Calculated properties

Q: What does RPBE//r2SCAN+rVV10 give for the etch step (*O)Si(OH)3 + H2O(g) + H2O(g) → *OH + H2O(g) + Si(OH)4(g) (H2O breaking the last Si-O back bond, with a second H2O as the proton's relay; once the site has reacted with 2 H2O) on amorphous SiO2 with 4.1 OH per nm² (at the Si that starts bonded to O at 1.62, O at 1.63, O at 1.63 and O at 1.63 Å, whose 1.63 Å bond breaks, 1.45 nm² cell) (remark: r2SCAN+rVV10 missed its lab check on barriers; one patch of a glass that a learned potential made; one site of one small amorphous model; the saddle may be that of another motion; the surface is metastable, as it has a lower form)?
A: The activation barrier (from the adsorbed state) is 2.18 eV, the transition-state energy (relative to the separated reactants) is 1.45 eV, the reverse barrier (from the adsorbed products) is 1.94 eV and the overall barrier (largest rise from any state to a later one, desorption included) is 2.18 eV.

Q: What does HSE06-D3(BJ)//r2SCAN+rVV10 give for the reaction Ge-H* + AlMe3 → Ge-AlMe2* + CH4 (ligand exchange on a hydrogen-ended surface) on Ge(111) with each top-layer Ge atom bearing one H (in-plane supercell area 1.25 nm²) (remark: not checked against measurements)?
A: The activation barrier (from the adsorbed state) is 0.86 eV, the transition-state energy (relative to the separated reactants) is 0.26 eV, the reverse barrier (from the adsorbed products) is 1.54 eV and the overall barrier (largest rise from any state to a later one, desorption included) is 0.86 eV.

Q: What does rev-vdW-DF2//r2SCAN+rVV10 give for the reaction N-SiH2(NHtBu)* + NH2 → N-SiH(NHtBu)* + NH3 (hydrogen abstraction by a radical; following N-H* + SiH2(NHtBu)2 → N-SiH2(NHtBu)* + tBuNH2; the grafted Si is bonded to one NH of the surface) on (0001) surface of β-Si3N4 covered with NH2 (6.0 nm⁻²) and NH (6.0 nm⁻²) (A_cell = 1.50 nm²) (remark: not checked against measurements)?
A: The activation barrier (from the adsorbed state) is -0.03 eV, the transition-state energy (relative to the separated reactants) is -0.33 eV, the reverse barrier (from the adsorbed products) is 0.88 eV and the overall barrier (largest rise from any state to a later one, desorption included) is 0.27 eV.

Q: What does rev-vdW-DF2//r2SCAN+rVV10 give for the etch step Cl2(g) → Cl (on a further Si) + Cl (on a further Si), with the surface's Si-Si and Si-Si parted, and Si-F formed (the first reaction of Cl2 near the Si-Si back bond of (*Si)SiF3; once the site has reacted with 2 F2) on F/Si(111) at a coverage of one F on every top-layer Si atom (A_cell = 1.15 nm²) (remark: r2SCAN+rVV10 missed its lab check on barriers; an adsorbed atom starts beneath the surface; another bond may react more easily)?
A: The activation barrier (from the adsorbed state) is 0.93 eV, the transition-state energy (relative to the separated reactants) is 0.75 eV and the overall barrier (largest rise from any state to a later one) is 0.93 eV.